Calculated properties

## GdW$_{2}$O$_{7}$(OH) (Pc)
r2SCAN+U results
remark: the magnetic order is undecided
net moment: 0.6 μB/atom

## Ti$_{8}$O$_{11}$ (Cm)
r2SCAN+U results
largest atomic moment: 0.95 μB
magnetisation: 0.00 T
size of the spin polarisation at Fermi level: 100 %

## BaSe$_{11}$O$_{23}$ (Pm)
HSE06 results
calculated band gap: 4.5 eV

## UO$_{2}$ (Cmc2$_{1}$)
r2SCAN+U results
density: 10.81 g/cm³
lab value: UO2 (fcc, Fm-3m): density = 10.96 g/cm³ (crystal density)

## Li$_{2}$Ca(CO$_{3}$)$_{2}$ (R$\bar{3}$)
r2SCAN+rVV10 results
volume: 10 Å³/atom

## Bi$_{2}$SnTe$_{4}$ (R$\bar{3}$m)
r2SCAN+rVV10 results
density: 7.29 g/cm³
energy above competing phases: 0 meV/atom
cohesive energy: 2.93 eV/atom
lab value: density = 7.49 g/cm³ (trigonal, calculated from lattice parameters)

## SnIF (P4/nmm)
r2SCAN results
density: 5.49 g/cm³
energy above competing phases: 74 meV/atom
cohesive energy: 3.20 eV/atom

## YHfB$_{8}$ (Cmmm)
r2SCAN results
density: 6.10 g/cm³
energy above competing phases: 169 meV/atom
cohesive energy: 6.49 eV/atom
states at Fermi level: 0.15 per eV per atom

## Cs2P4O11 (C2)
the Bethe-Salpeter equation (on r2SCAN's bands) results
binding energy of the lowest singlet exciton by the Bethe-Salpeter equation: 1.392 eV
height of the first bright exciton above the lowest singlet: 504 meV
total oscillator strength of the first bright exciton: 0.94 per nm³
best-polarised oscillator strength of the first bright exciton: 2.8 per nm³
height of the lowest singlet exciton above the lowest triplet: 251.5 meV

## Rb$_{2}$Ag$_{2}$SnTe$_{4}$ (Fmm2)
HSE06 results
energy of formation: -0.6 eV/atom

## RbMgPO$_{4}$ (R$\bar{3}$)
r2SCAN+rVV10 results
bulk modulus: 68 GPa

## Na$_{2}$ZnSnS$_{4}$ (I$\bar{4}$)
HSEsol results
volume: 24 Å³/atom

## SrGeO$_{3}$ (Pm$\bar{3}$m)
r2SCAN results
shear modulus: 136 GPa
Young's modulus: 331 GPa

## Mn$_{3}$Ir$_{5}$P (P4/nmm)
r2SCAN results
calculated band gap: 0.0 eV

## CaThNi4 (F-43m)
r2SCAN results
volume: 15 Å³/atom

## Ba$_{3}$Mn$_{4}$Rh$_{2}$As$_{6}$ (I4/mmm)
r2SCAN results
density: 6.27 g/cm³
energy above competing phases: 7 meV/atom
cohesive energy: 4.11 eV/atom
states at Fermi level: 0.44 per eV per atom

## AcBiFe$_{2}$O$_{6}$ (Cm)
r2SCAN results
volume: 13 Å³/atom

## Rb$_{2}$LiRhBr$_{6}$ (P$\bar{3}$m1)
HSE06 under pressure (with r2SCAN+rVV10's cells and pressures) results
HSE06 gap's slope with the logarithm of the volume: 1.70 eV
least direct HSE06 gap's slope with the logarithm of the volume: 1.69 eV

## BaPb$_{2}$F$_{6}$ (Immm)
DD-r2SCANH with spin-orbit coupling results
calculated band gap: 7.3 eV

## PrMgIrSn (F$\bar{4}$3m)
r2SCAN results
volume: 21 Å³/atom

## Co$_{8}$PdPt (P4/m)
r2SCAN results
density: 10.87 g/cm³
cohesive energy: 4.74 eV/atom
states at Fermi level: 0.889 per eV per atom

## BaThSe3 (Pnma)
r2SCAN results
density: 6.51 g/cm³
energy above competing phases: 17 meV/atom
cohesive energy: 5.32 eV/atom

## MnRuOs (Amm2)
r2SCAN results
net moment: 0.0 μB/atom

## U$_{2}$IrGe$_{2}$ (C2/m)
r2SCAN results
remark: the magnetic order is undecided
net moment: 1.0 μB/atom